We ran PET-MAD (a learned potential) on K migration in charge state +1 along Si³⁺-O-Si⁴⁺ at the Si(111)/SiO2 interface under -2.4% strain (model A, across site 8, Si-O-Si angle 133°) and found that its formation energy relative to the atom in crystalline Si and a host with the same charge is -4.59 eV and its migration barrier is 0.0819 eV.

We ran r²SCAN (CP2K, on a learned potential's structure, spin orbit: False) on As hopping along Si⁰-Si³⁺-O at a Si(111)/SiO2 interface, model A (entry 13: Si-Si 2.34 Å, Si-O-Si 133°) at -7.0% strain with charge -3 and found that its formation energy relative to the atom in crystalline Si and a host with the same charge is 1.42 eV and its energy change in the hop is 4.84 eV.

We ran PET-MAD (a learned potential) on O hopping along Si²⁺-Si³⁺-O at a Si(001)/SiO2 interface, model B (entry 16: Si-Si 2.32 Å, Si-O-Si 138°) at +2.0% strain with charge +1 and found that its formation energy relative to the atom in crystalline Si and a host with the same charge is -2.06 eV and its energy change in the hop is 6.44 eV.

When B migration along the Si⁰-Si¹⁺-O path at the Si(001)/SiO2 interface (model A, entry 27: Si-Si bond length 2.35 Å, Si-O-Si bond angle 141°) in the +1 charge state is calculated with r²SCAN (CP2K, on a learned potential's structure), the formation energy relative to the atom in crystalline Si and a host with the same charge is 2.36 eV and the migration barrier is 1.12 eV.

When F diffusion via the O–Si⁴⁺–O path in amorphous SiO2 (q = -1, model E, site 31, ∠Si–O–Si = 120°, 120°) is calculated with PET-MAD (a learned potential), the formation energy relative to the atom in crystalline Si and a host with the same charge is 1.29 eV and the energy change in the hop is -0.196 eV.

We ran PET-MAD (a learned potential) on H diffusion (q = +1) via the O–Si⁴⁺–O path around site 15 (∠Si–O–Si = 143° and 135°) in Si(001)/SiO2 interface model B at a strain of -1.5% and found that its formation energy relative to the atom in crystalline Si and a host with the same charge is 0.117 eV and its energy change in the hop is 0.0446 eV.

When Ba migration in the +2 charge state along O-Si⁴⁺-O in a-SiO2 (model A, around site 5, Si-O-Si angles 119° and 156°) is calculated with HSE06 (VASP, on a learned potential's structure), the formation energy relative to the atom in crystalline Si and a host with the same charge is -10.8 eV and the energy change in the hop is -5.85 eV.

When Ca hopping along Si⁴⁺-S(for O)-Si⁴⁺ in amorphous SiO2, model A (across 22: Si-O-Si 136°) with charge +2 is calculated with PET-MAD (a learned potential), the formation energy relative to the atom in crystalline Si and a host with the same charge is -4.13 eV and the energy change in the hop is 0.108 eV.